{"formula": "FeB-type TiSi", "xc": "GGA-PBEsol", "density of states within about 0.4 eV of the Fermi level [states/eV per atom]": 0.399}
{"formula": "Hf2CSn MAX phase", "case": "neutral tin vacancy (V_Sn), cell size N_atoms = 32", "xc": "LAK", "remark": "doubtful", "density of states within about 0.4 eV of the Fermi level [states/eV per atom]": 0.389}
{"formula": "MoW2N3", "sg": "P3m1", "case": "neutral molybdenum vacancy (V_Mo) (site 2 of 2), cell size N_atoms = 48", "xc": "GGA-PBE", "density of states within about 0.4 eV of the Fermi level [states/eV per atom]": 0.615}
{"formula": "SrBa", "sg": "Pm-3m", "case": "barium-site europium (Eu_Ba), 1 of 16 replaced", "xc": "GGA-PBE", "density of states within about 0.4 eV of the Fermi level [states/eV per atom]": 1.619, "spin polarisation near the Fermi level [%]": 7.64, "net spin moment of the cell [μB]": 7.525, "largest spin moment on one atom [μB]": 7.131}
{"formula": "TaAs", "sg": "P-6m2", "case": "arsenic-site carbon (C_As), biaxial ε∥ = +1.5% on (0001), 25% C", "xc": "r²SCAN", "density of states within about 0.4 eV of the Fermi level [states/eV per atom]": 0.419}
{"formula": "MoZrS4", "sg": "P-6m2", "xc": "LDA", "density of states within about 0.4 eV of the Fermi level [states/eV per atom]": 0.200}
{"formula": "SnGe4C", "sg": "P3m1", "xc": "r²SCAN", "density of states within about 0.4 eV of the Fermi level [states/eV per atom]": 0.160}
{"formula": "Al12WNbTa2", "sg": "Pmmm", "case": "neutral tantalum vacancy (V_Ta), cell size N_atoms = 32", "xc": "r2SCAN+SOC", "remark": "doubtful: the average over energy may be far from the value at the Fermi level itself, and can even change the other way", "density of states within about 0.4 eV of the Fermi level [states/eV per atom]": 0.242}
{"formula": "Nb2C", "sg": "Pnma", "xc": "GGA-PBEsol", "density of states within about 0.4 eV of the Fermi level [states/eV per atom]": 0.486}
{"formula": "Sn4AuPd6Ag", "sg": "P-3m1", "xc": "r²SCAN", "density of states within about 0.4 eV of the Fermi level [states/eV per atom]": 0.362}
{"formula": "Rh3Si2", "sg": "P-3m1", "case": "rhodium-site cobalt (Co_Rh) (12-fold site), 1 of 18 replaced", "xc": "GGA-PBEsol", "density of states within about 0.4 eV of the Fermi level [states/eV per atom]": 0.253}
{"formula": "WTaS4", "sg": "P-6m2", "case": "tantalum-site bismuth (Bi_Ta), 1 of 4 replaced", "xc": "optB88-vdW", "density of states within about 0.4 eV of the Fermi level [states/eV per atom]": 0.235}